- Ba4PtO6 (space group R-3c, No. 167): r²SCAN E_f -2.37 eV atom⁻¹
- Bi2CdO2Se2 (space group P-4m2): r2SCAN+rVV10 net magnetization 0.00 μB per atom
- ScReAl (space group Imma, No. 74): r²SCAN cell volume per atom 17.1 Å³ per atom
- antiperovskite Mg3AsN: r²SCAN r2SCAN-calculated ε_inf 8.59
- La3ZrSb5 (space group P63/mcm), (11-20) surface: r2SCAN+rVV10 vacuum work function 3.51 eV
- Ac5GeTe4 (space group I4/m, No. 87), wavelength: 555, thickness: 200: GGA-PBEsol minimum plasma frequency over polarization directions 3.79 eV, E_p,mid/E_p,max of the three principal plasma energies 0.90, reflectivity R(λ = 555 nm) 26 %, plasmonic figure of merit −ε′/ε″ at 555 nm 0.00, CIE L* 57.8, a* (redness/greenness) -1
- aluminum antimonide (AlSb): r2SCAN+rVV10 net magnetization 0.00 μB per atom
- Ba4Ag4Si2Te9 (space group Pbam): r2SCAN+rVV10 calculated energy band gap 0.62 eV
- Zn2SnSiAs4 (space group I-4, No. 82): phonons at Γ and the response to a field (r2SCAN) DC dielectric constant specified in the AMSET settings 14.1, effective energy of the polar optical phonons 30 meV
- AgSn2As3 (space group Cc), (010) surface: r2SCAN+rVV10 E_surf 0.67 J m-2
- hafnium tin carbide MAX phase: anisotropic Eliashberg theory in r2SCAN anisotropic Migdal–Eliashberg critical temperature T_c calculated with r²SCAN 0.7 K
- Bi2Fe4O9 (space group Pbam): r2SCAN+U modulus of elasticity in shear 45 GPa, modulus of elasticity in tension 116 GPa
- LiSnP (space group P63mc, No. 186): HSE calculated energy band gap 1.12 eV
- CaPtTeO6 (space group P312, No. 149): a fit to the RPA's screening (on r2SCAN's bands) reciprocal screening length 1.40 Å⁻¹
- BaSrZnP2 (space group Cmc21, No. 36): strained cells' stresses (r2SCAN+rVV10) longitudinal elastic constant supplied to AMSET 87 GPa
- TlCr(SO4)2 (space group C2/m, No. 12): r2SCAN+U, with HSE06's ε∞ maximum zone-center phonon frequency with LO-TO splitting 1270 cm^-1
- Zr3Ag4Zn2 (space group Cccm), (132) surface: r2SCAN+rVV10 vacuum work function 4.08 eV
- chalcopyrite CuAlS2 (space group I-42d): r2SCANh E_f -1.02 eV atom⁻¹
- iron(II) selenate (FeSeO4) (space group Cmcm, No. 63): r2SCAN+U crystal density 4.36 g/cc
- Mg2ZrCu (space group P4/nmm, No. 129): r²SCAN cell volume per atom 19.6 Å³ per atom
- CaFe3Si4O12 (space group P21, No. 4), temperature: 300: Boltzmann equation in the hybrid HSE06 (remark: without scattering by spins) average κ_L at 300 K (HSE06, BTE) 3.86 W m-1 K-1, lowest principal lattice thermal conductivity κ_lat at T = 300 K with the HSE06 hybrid functional 2.98 W m-1 K-1, κ_ph anisotropy ratio (max/min, 300 K, HSE06-BTE) 1.88
- chromium antimony trisulfide (CrSbS3) (space group Pnma, No. 62): r2SCAN+rVV10 modulus of elasticity in shear 33 GPa, modulus of elasticity in tension 80 GPa
- Nb4NiGe (space group P4/mcc, No. 124): r²SCAN bulk modulus K 194 GPa
- BaMg3Zn2 (space group P6/mmm, No. 191): r²SCAN crystal density 3.75 g/cc, energy relative to the most stable decomposition products 24 meV per atom, E_coh per atom 1.82 eV atom⁻¹, DOS(E_F) 0.61 per eV per atom